Simulation summary

## baddeleyite-type HfO<sub>2</sub>, pair made of a copper interstitial and an aluminum-on-hafnium substitution, charge +1, spin 1/2, about C1 symmetry, nucleus: O with 1 Cu at 1.90 Å, 1 Al at 2.13 Å and 2 Hf at 2.18 to 2.25 Å, 1.9 Å from the atom with the most spin
r²SCAN on HSE06 geometries results
nuclear quadrupole coupling constant of ¹⁷O: -3.39 MHz
spin-up minus spin-down electron count in the atom's Voronoi cell: 0.114 electrons

## ordered Hf<sub>0.5</sub>Zr<sub>0.5</sub>O<sub>2</sub> (space group No. 7), pair made of an oxygen monovacancy and a tungsten-on-hafnium substitution, polar orthorhombic phase, Hf and Zr in alternate (001) planes, charge +3, spin 1/2, on the O site with 2 Hf and 2 Zr at a mean 2.19 Å, about C1 symmetry, nucleus: O with 1 W at 2.07 Å, 1 Hf at 2.23 Å and 2 Zr at 2.26 to 2.52 Å, 2.07 Å from the atom with the most spin
r²SCAN on HSE06 geometries results
nuclear quadrupole coupling constant of ¹⁷O: 1.29 MHz
spin-up minus spin-down electron count in the atom's Voronoi cell: 0.061 electrons

## monoclinic ZrO<sub>2</sub> (space group No. 14), pair made of a titanium-on-zirconium substitution and a germanium-on-zirconium substitution, charge +1, spin 1/2, about C1 symmetry, nucleus: O with 3 Zr at 2.06 to 2.16 Å, 2.78 Å from the atom with the most spin
r²SCAN on HSE06 geometries results
remark: a lower, rearranged state exists
nuclear quadrupole coupling constant of ¹⁷O: -0.49 MHz
spin-up minus spin-down electron count in the atom's Voronoi cell: 0.033 electrons

## θ-Al<sub>2</sub>O<sub>3</sub>, pair made of an aluminum monovacancy and a nitrogen-on-oxygen substitution, charge -2, spin 1, on the Al site with 4 O at a mean 1.77 Å and the O site with 3 Al at a mean 1.83 Å, about Cs symmetry, nucleus: O with 4 Al at 1.81 to 2.09 Å, 2.44 Å from the atom with the most spin
r²SCAN on HSE06 geometries results
nuclear quadrupole coupling constant of ¹⁷O: -1.44 MHz
spin-up minus spin-down electron count in the atom's Voronoi cell: 0.077 electrons